Calculations on an unsupported (001) slab of rutile GeO₂ (space group P42/mnm) containing 6 cation layers (bare) with HSE06 on r2SCAN+rVV10 geometries (remark: not checked against measurements) yield a surface energy (mean of both faces) of 2.1 J/m^2, an E − E_bulk(rutile, P42/mnm) of 845.6 meV per cation and an absolute difference in E_vac between the top and bottom surfaces of 0.00 eV.
Calculations on Ca₃Ni₇B₂ (R3̄m) (r2SCAN structure) with HSE yield a specific Sharvin conductance, (0001) plane of 0.236 ×10¹⁵ S/m², a specific Sharvin conductance, (101̄0) plane of 0.180 ×10¹⁵ S/m², a specific Sharvin conductance, (112̄0) plane of 0.180 ×10¹⁵ S/m² and a specific Sharvin conductance, (101̄1) plane of 0.183 ×10¹⁵ S/m².
Calculations on SiO adsorbed on the Si-terminated (112) surface of tetragonal WSi₂ with detailed balance with unit sticking on RPBE//rev-vdW-DF2 (remark: the same calculation in rev-vdW-DF2 missed its lab check on binding energies) yield a log₁₀ of the desorption rate coefficient in s⁻¹ at 200 °C of -3.9, a log₁₀ of the desorption rate coefficient in s⁻¹ at 300 °C of -0.4 and a log₁₀ of the desorption rate coefficient in s⁻¹ at 400 °C of 2.0.
With DFT-LDA, we obtain for Y-substituted polar orthorhombic ZrO₂ with Y on 6.25% of cation sites and 1.56% of the O sites vacant to compensate it ((001) film at 0% biaxial strain, one quasi-random Zr30Y2O63 cell) (remark: not checked against measurements) an a of 5.220 angstrom, a b of 5.032 angstrom and a c-axis lattice parameter of 5.060 angstrom.
Calculations on the reaction [Sb(OH)₅(H₂O)](aq) ⇌ [Sb(OH)₆]⁻(aq) + H⁺(aq) with r2SCAN-D4/SMD//B3LYP-D4 with no outer waters and a literature proton hydration energy (remark: the same calculation in ωB97M-V/SMD missed its lab check; the method's mean absolute error on like measurements is 4.0 log units) yield a dissociation constant (pKa, 25 °C) of 1.4.
With harmonic transition-state theory on RPBE//rev-vdW-DF2, we obtain for the reaction Ti(N(CH3)2)2(C2H4)Cl* → Ti(N(CH3)2)2Cl* + C2H4* on Al-terminated γ-TiAl(110) (remark: may include the slab's own magnetism; the program warned about an electronic state) a lg(k_fwd/s⁻¹) at 200 °C of 9.7, a lg(k_fwd/s⁻¹) at 300 °C of 10.4, a lg(k_fwd/s⁻¹) at 400 °C of 11.0 and a log10(k_rev/s⁻¹) at 300 °C, per site at unit coverages of 9.3.
Calculations on an O atom (bonded to 4 In; 2.38 Å from the defect) at an O vacancy (charge +2; the missing O was bonded to 4 In; nearest metals In at 2.2 Å, In at 2.2 Å, In at 2.7 Å, In at 3.4 Å and In at 3.7 Å) in a-InGaZnO (In:Ga:Zn = 4:1:1) with r²SCAN (remark: such values missed their lab check; a learned potential made the glass; includes a lasting rearrangement of the glass) yield a ¹⁷O QCC (C_Q) of -3.04 MHz and a quadrupolar asymmetry of 0.85.
Calculations on an O atom (bonded to 2 In and 2 Zn; to 2 In and 3 Zn without the defect; 2.72 Å from the defect) at an O vacancy holding one H (charge -1; as H on metal; the missing O was bonded to 3 In and 1 Zn; nearest metals In at 1.9 Å, Zn at 2.3 Å, In at 2.3 Å, In at 2.5 Å and In at 3.7 Å) in a-InGaZnO (In:Ga:Zn = 5:1:3) with r²SCAN (remark: such values missed their lab check; a learned potential made the glass; it may ionize in a larger cell; metals trap two of the electrons, and in HSE06 such forms are almost never as stable as charge +1) yield a ¹⁷O QCC (C_Q) of 1.53 MHz and a quadrupolar asymmetry of 0.77.
Calculations on the process SiF₂BrI(g) + e⁻ → SiFBrI(g) + F⁺(g) + 2e⁻ with CCSD(T)//ωB97X-D3(BJ) (remark: not checked against measurements) yield a reaction threshold energy from thermochemistry at 0 K of 23.91 eV.
With harmonic transition-state theory on rev-vdW-DF2, we obtain for the reaction SiH2CH2CHCH2* → SiHCH2CHCH2* + H* on Si-terminated NiSi2(111) (remark: this method missed its lab check on barriers; the saddle is mainly another motion than the bond's breaking) a lg(k_fwd/s⁻¹) at 200 °C of 6.3, a lg(k_fwd/s⁻¹) at 300 °C of 7.4, a lg(k_fwd/s⁻¹) at 400 °C of 8.2 and a log10(k_rev/s⁻¹) at 300 °C, per site at unit coverages of 5.6.
Calculations on CHCNCH on the mixed aluminum/cobalt-terminated CoAl (110) surface with rev-vdW-DF2 yield a net Bader charge of the adsorbate of -1.64 e, a work function change upon adsorption at one adsorbate per 0.91 nm² of -0.16 eV and a highest harmonic wavenumber of the adsorbate of 3005 1/cm.
Calculations on BHCl2 adsorbed on Rh(211) with rev-vdW-DF2 (remark: this method missed its lab check; some starts fell apart, so it may be short-lived) yield an adsorption energy ΔE_ads (exothermic negative) of -2.07 eV and a reaction energy to form it from the gases HCl, BH₃ and H₂ of -3.85 eV.
With transition-state theory on r2SCAN+rVV10, we obtain for HfCl4 adsorbed on a full inhibitor layer of 1,2-ethanedithiol (bound by ethanedithiol + NH2* → C2H5S2* + NH3; 3.4 per nm²) on amorphous Si₃N₄ with surface densities of 4.3 NH₂ and 4.3 NH per nm² (1.16 nm² cell) (remark: not checked against measurements; one patch of a glass that a learned potential made; the reference layer relaxed to a lower form; the slab has a lower form; with estimated vibrations) a molecular desorption activation energy from the local Arrhenius slope at 250 °C of 1.17 eV, a base-10 logarithm of the Arrhenius A factor for non-dissociative desorption in s⁻¹ at 250 °C of 17.4, a 150 °C rate constant for desorption as the intact molecule, as log10(k/s⁻¹) of 3.4, a 250 °C rate constant for desorption as the intact molecule, as log10(k/s⁻¹) of 6.1 and a 350 °C rate constant for desorption as the intact molecule, as log10(k/s⁻¹) of 7.9.
Calculations on a full inhibitor layer of butanethiol (bound by BuSH + NH2* → C4H9S* + NH3) on alpha-cristobalite SiO₂(101) with 4.9 surface NH₂ sites/nm² (1.63 nm² cell, 4.9 molecules per nm²) with r2SCAN+rVV10 (remark: the slab has a lower form; this layer may not form) yield an average length of the S–Si bonds anchoring the molecules to the surface of 2.11 angstrom, a mean Bader charge of the largest adsorbed fragment of a molecule of -0.71 e and a difference in cell dipole moment, inhibited minus uninhibited surface (positive if its positive end points outward) of -0.78 e Å.
With r2SCAN ΔSCF, we obtain for an O atom (bonded to 1 Si at 1.63 Å and 1 Ti at 1.89 Å with an angle of 103°; 3.0 Å from the defect's centre; 2.1 Å into the amorphous SiO2 from the electrode's outer plane) at C on O's site (2.7 Å into the amorphous SiO2 from the electrode's outer plane) in a stack of metal-insulator-metal stack (amorphous SiO₂, TiN(001) electrodes, O excess of 1.7 atoms/nm²) (remark: atoms' shifts narrowly missed their lab check; one small model of the interface; atoms move off their sites) a change in the same atom's O 1s binding energy on introducing the defect of -2.29 eV.
Calculations on an M-phase (P21/c) Hf₀.₅Zr₀.₅O₂ (1̄11) film with 6 layers of metal ions and vacuum on both sides (Hf and Zr in alternate planes, bare, doped with 1 La for Hf and 1 interstitial H per 44 Å² cell, dopants in the outermost cation layer) with PBEsol on r2SCAN+rVV10 geometries (remark: not checked against measurements) yield an energy to dissolve hexagonal La₂O₃ along with H₂O in the host and precipitate monoclinic HfO₂ of -1.714 eV per La and a vacuum-level offset of the doped film minus that of the undoped film (dopant-side face relative to the opposite face) of -1.25 eV.
With transition-state theory on r2SCAN+rVV10, we obtain for bis(ethylcyclopentadienyl)ruthenium adsorbed on a full inhibitor layer of iodoethane (bound by EtI → C2H5* + I*; 2.7 per nm²) on bare Cu(111) (1.48 nm² cell) (remark: not checked against measurements; with estimated vibrations) a molecular desorption activation energy from the local Arrhenius slope at 250 °C of 0.61 eV, a base-10 logarithm of the Arrhenius A factor for non-dissociative desorption in s⁻¹ at 250 °C of 18.2, a 150 °C rate constant for desorption as the intact molecule, as log10(k/s⁻¹) of 10.9 and a 250 °C rate constant for desorption as the intact molecule, as log10(k/s⁻¹) of 12.3.
With r2SCAN + a Boltzmann size-effect model, we obtain for CaCu₂Si₂ (I4/mmm) ((111) top surface, current along [1-10], single crystal with fully diffuse surfaces) (remark: not checked against measurements; its bulk resistivity comes from a calculation that missed its lab check) a resistivity at 295 K for a film thickness of 5 nm of 21.6 μΩ cm, a resistivity at 295 K for a film thickness of 10 nm of 15.6 μΩ cm and a resistivity at 295 K for a film thickness of 20 nm of 12.4 μΩ cm.
With r2SCAN + a Boltzmann size-effect model, we obtain for TiNi₂Cu (Pmmn) ((100) top surface, current along [001], single crystal with fully diffuse surfaces, with the a axis shorter than b) (remark: not checked against measurements; its bulk resistivity comes from a calculation that missed its lab check) an electrical resistivity at T = 295 K for a square cross-section interconnect line with 5 nm width of 86.3 μΩ cm, an electrical resistivity at T = 295 K for a square cross-section interconnect line with 10 nm width of 56.5 μΩ cm and an electrical resistivity at T = 295 K for a square cross-section interconnect line with 20 nm width of 41.6 μΩ cm.
With HSE06 on r2SCAN geometries, we obtain for an H atom (neighbours Zn at 1.77 Å (which has 4 O), Zn at 1.83 Å (3 O); nearest O at 2.49 and 2.50 Å) with the most spin in its sphere at interstitial H (charge 0; as H on metal; nearest metals Zn at 1.8 Å, Zn at 1.8 Å, Zn at 2.6 Å, Zn at 2.7 Å and Zn at 3.1 Å) in amorphous Ga-Zn oxide (Ga:Zn = 1:5) (remark: a learned potential made the glass; the structure isn't a minimum in HSE06; this form is never the stable one in HSE06) an isotropic hyperfine constant A_iso of ¹H of 796 MHz, a ¹H hyperfine coupling tensor principal component (smallest in magnitude) of 794 MHz, a principal hyperfine parameter Aii of ¹H (second largest in magnitude) of 796 MHz and a ¹H hyperfine interaction along the principal axis of strongest coupling of 799 MHz.
With HSE06 on r2SCAN+rVV10 geometries, we obtain for a free-standing (110) film of 7 cation layers cut from rock salt (Fm-3m) ZnO (bare) (remark: not checked against measurements; it may have no barrier to the lower form; only metastable; the k-mesh can miss a band edge) a depth of the bulk conduction band minimum below the mean vacuum level of the two faces of 3.53 eV.
Calculations on a Ga vacancy containing extra H near the interface of amorphous HfO₂ on amorphous InGa₃Zn₂O₈ (3.0 Å into the amorphous InGa3Zn2O8 from interface 1) with HISS (remark: one site in one model; the defect moves or rebonds away from this site; includes a wider rearrangement of the stack; the passivant doesn't stay bonded at the defect; an unsure charge correction; not checked against measurements) yield a binding energy with respect to atomic H (positive = exothermic binding) at EF = EV of amorphous InGa₃Zn₂O₈ of 7.51 eV.
With scalar-relativistic CCSD(T), we obtain for an isolated neutral Na–Rh atom pair (lowest electronic state found, relative to the separate atoms) (remark: not checked against measurements) a two-body interaction energy at 2.2 Å separation of -0.737 eV and a two-body interaction energy at 2.4 Å separation of -1.199 eV.
With DD-RSH-CAM, we obtain for a cerium-on-aluminum substitution (Ce_Al) in α-Al₂O₃ a shortest Ce–O bond length, q = +2 of 2.04 angstrom, a displacement of Ce from the lattice site in charge state +2 of 0.44 angstrom, a shortest Ce–O bond length, q = +1 of 2.05 angstrom, a displacement of Ce from the lattice site in charge state +1 of 0.43 angstrom, a shortest Ce–O bond length, q = 0 of 2.12 angstrom and a displacement of Ce from the lattice site in charge state 0 of 0.52 angstrom.
Calculations on ZrCl₄ adsorbed on Ru(0001)-(2×2)-O with 0.25 ML O in hcp hollows (coverage 0.99 per nm², intact) with rev-vdW-DF2 (remark: not checked against measurements) yield an adsorbate binding energy Eb (more negative = stronger binding) of -2.43 eV.
Calculations on gaseous SeCl(OMe) (name: chloro(methoxo)selenium) with binary-encounter-Bethe (BEB) theory on Hartree-Fock orbitals with an ωB97M-V threshold (remark: not checked against measurements) yield a Maxwell-averaged electron ionisation rate coefficient ⟨σv⟩ at Te = 2 eV of 3.4e-16 m³/s, a Maxwell-averaged electron ionisation rate coefficient ⟨σv⟩ at Te = 3 eV of 2.4e-15 m³/s, a Maxwell-averaged electron ionisation rate coefficient ⟨σv⟩ at Te = 5 eV of 1.5e-14 m³/s and a Maxwell-averaged electron ionisation rate coefficient ⟨σv⟩ at Te = 10 eV of 7.6e-14 m³/s.
With r2SCAN-D4/SMD//B3LYP-D4, we obtain for the aqueous cleavage of the In-O bond of [In(OH)3-OSi(OH)3]⁻ (a cluster model of a silicate of In) by H3PO4 (3 further explicit waters, etchant at 1 mol/L, a path on which the metal first binds the new group) (remark: this method missed its lab check; no saddle was found, so a constrained structure stands in for it; includes the metal's uptake of water; the metal may hold too few waters; forms with a further bridge, which can be much lower, were left out) a first transition-state free energy referenced to the reactants at infinite separation (indium–oxygen bond formation, 25 °C) of -45.8 kJ/mol.
Calculations on polar orthorhombic (Pca21) HfO2 with N on 3.12% of the anion sites and F on 3.12% of the anion sites (stress-free, Hf32O60N2F2 cell, single domain, axis 1 the long one and 3 along the polarization as counted from fluorite) with r2SCAN+rVV10 (remark: not checked against measurements) yield a C44 of 95 GPa, a C55 of 97 GPa and a C66 of 136 GPa.
Calculations on the ruthenium interstitial (Ruᵢ) in Si (charge 0, spin 1, about Td symmetry, nucleus: Si with 4 Si at 2.35 to 2.36 Å, 4.73 Å from the atom with the most spin, mean of 4 alike) with HSE (remark: the isotropic part lacks core polarization) yield a Fermi-contact hyperfine coupling a for silicon-29 of 1.10 MHz and an anisotropic HF interaction constant b for ²⁹Si (defined by A∥ = a + 2b) of -0.14 MHz.
With r2SCAN+rVV10, we obtain for polar orthorhombic (Pca21) Hf0.5Zr0.5O2 with Al on 6.25% of the cation sites and compensating vacancies on 1.56% of the O sites ((001) film at 0% biaxial strain, one quasi-random Hf15Zr15Al2O63 cell) a density of 7.980 g/cm³ and an effective polar phonon frequency of 287 1/cm.
Calculations on a short-circuited W(110)/Hf₀.₅Zr₀.₅O₂(001)/W(110) capacitor with a polar Pca2_1 film (8 cation planes thick, ordered alloy, at -1% biaxial strain, bcc W strained to fit the film, abrupt single-domain model, polarization counted from cubic fluorite, at the interface that the polarization points toward) with r2SCAN+rVV10 (remark: not checked against measurements) yield an O(film)–W(electrode) contacts per unit interface area of 9.0 per nm², a minimum d(O–W) across the interface (film O, electrode W) of 2.03 angstrom, an average O–W contact length (O in the film, W in the electrode) of 2.10 angstrom, a Zr(film)–W(electrode) contacts per unit interface area of 15.5 per nm², a minimum d(Zr–W) across the interface (film Zr, electrode W) of 2.82 angstrom and an average Zr–W contact length (Zr in the film, W in the electrode) of 3.25 angstrom.
Calculations on a pair made of a nitrogen self-interstitial and the hydrogen interstitial (Nᵢ–Hᵢ) in GaN (charge +1, C1 symmetry, local vibrational mode: the 2nd highest of 7, a bend or wag of H across its bond to N) with r²SCAN yield a harmonic frequency ω of 1529 1/cm, a harmonic wavenumber with deuterium substituted for the hydrogen atom of the defect of 1143 1/cm, a ν̃_harm (¹⁴N → ¹⁵N at the defect's N) of 1527 1/cm and a harmonic wavenumber ν̃ with one nitrogen-14 atom 1.34 Å from the defect's nitrogen replaced by nitrogen-15 of 1526 1/cm.